## Ag₃TeSe₂ (C2/m)
r2SCAN+rVV10 results
ε2^inter(0.5 eV): 33
ε2^inter(0.75 eV): 19
ε2^inter(1 eV): 13
ε2^inter(1.25 eV): 8.9
ε2^inter(1.5 eV): 8.5
ε2^inter(2 eV): 8.2

## Sc6CuZn5 (Cmmm)
r2SCAN results
ε2^inter(0.5 eV): 11
ε2^inter(0.75 eV): 4.5
ε2^inter(1 eV): 4.7
ε2^inter(1.25 eV): 14
ε2^inter(1.5 eV): 18
ε2^inter(2 eV): 15

## RuRhO₄ (I4₁md)
r2SCAN results
ε2^inter(0.5 eV): 31
ε2^inter(0.75 eV): 20
ε2^inter(1 eV): 18
ε2^inter(1.25 eV): 20
ε2^inter(1.5 eV): 13
ε2^inter(2 eV): 7.8

## BaSrPd3P3 (Immm)
r2SCAN results
ε2^inter(3 eV): 8.6
ε2^inter(5 eV): 6.2